At the PET-OMat-S (machine-learned potential) level, a (010) slab of Sr<sub>2</sub>Ni<sub>2</sub>As<sub>2</sub>N (C2/m, no. 12) (9.9 Å film) shows a surface energy σ of 0.86 J/m2.
According to DFT-r2SCAN, the (100) surface of Zr2Sn (P4/nmm) (10.2 Å film) has a surface energy σ of 1.80 J/m2.
According to DFT-PBEsol, Cs<sub>3</sub>As<sub>2</sub>Cl<sub>9</sub> (P-3m1, no. 164) has a calculated widest band gap in the vicinity of the Fermi level of 2.416 eV and a calculated energy gap between occupied and unoccupied states of 2.416 eV.
According to r2SCAN+D3(BJ), V substituting for Hf in Hf2ZrTiSe8 (C2/m) (1 in 8) has a lattice parameter a of 12.20 Å, a lattice parameter b of 7.396 Å, a unit-cell edge length c of 8.831 Å, an average distance from the dopant site to its 6 nearest neighbors of 2.581 Å and a relative change in volume per atom of -1.802 %.
According to DFT-r2SCAN, Ru<sub>5</sub>Pt<sub>3</sub>Al<sub>8</sub> (Pm-3m, no. 221) has a real part of the complex refractive index at 193 nm of 2.374 and a 193 nm extinction coefficient of 1.431.
According to DFT-r2SCAN, MgBe3Te4 (P-43m) has a directionally averaged hole effective mass (harmonic mean) of 0.352 m_e, a frequency of the highest optical mode at Γ in the computed cell of 479.1 cm^-1 and an energy of mixing ΔE<sub>mix</sub> (reference states: BeTe and MgTe, both in space group F-43m) of 67.34 meV/atom.
At the SevenNet-l3i5 (machine-learned potential) level, a neutral Nb-on-Al antisite in Nb2Cr3Al (R-3m) (24-atom cell, from the pure elements) shows a defect formation enthalpy ΔH<sub>f</sub> of 1.31 eV.
At the DFT-HSE06 level, a Sn dopant on a Sb site (SnSb) in Sr<sub>2</sub>SbBr (R-3m, no. 166) (1 in 7) (remark: doubtful: it includes the strain energy of another functional's geometry) shows a substitution energy E<sub>sub</sub> of 2.25 eV.
According to DFT-HSE06, a Cu dopant on a Zn site (CuZn) in MgCdZn<sub>2</sub>Te<sub>4</sub> (Amm2, no. 38) (1 in 8) has a calculated widest band gap in the vicinity of the Fermi level of 1.837 eV and a calculated energy gap between occupied and unoccupied states of 0.000 eV.
At the PET-MAD-S 1.6 (machine-learned potential) level, a Sn dopant on a Ge site (SnGe) in CaGeO<sub>3</sub> perovskite (Pnma, no. 62) (1 in 8) shows a substitution energy E<sub>sub</sub> of 0.24 eV.
According to DD-RSH-CAM, MgMoN2 (P63/mmc) has a calculated widest band gap in the vicinity of the Fermi level of 1.272 eV and a calculated energy gap between occupied and unoccupied states of 1.272 eV.
According to LAK, a 2D slab of La<sub>2</sub>SnI<sub>2</sub> (P-3m1, no. 164) (1 layer) has a calculated E<sub>g</sub> of 0.43 eV.
According to r2SCAN+D3(BJ), Br substituting for S (next to 1 Pd and 2 Sn) in PdSnS4 (C2/m) (1 in 36) has a calculated widest band gap in the vicinity of the Fermi level of 0.363 eV and a calculated energy gap between occupied and unoccupied states of 0.301 eV.
At the HISS level, a (11-20) slab of Ag<sub>3</sub>Al (P-6m2, no. 187) (7.2 Å film) (remark: doubtful) shows an E<sub>vac</sub> − E<sub>F</sub> of 4.27 eV.
According to DFT-PBEsol, a neutral Cu vacancy (site 3 of 3) in AgCu3Al2 (P3m1) (54-atom cell) has a DOS within ~0.4 eV of E<sub>F</sub> of 0.304 states/eV per atom.
At the DFT-r2SCAN level, W<sub>3</sub>B<sub>2</sub> (P4/mbm, no. 127) shows a lattice parameter a of 6.032 Å and a unit-cell edge length c of 3.155 Å.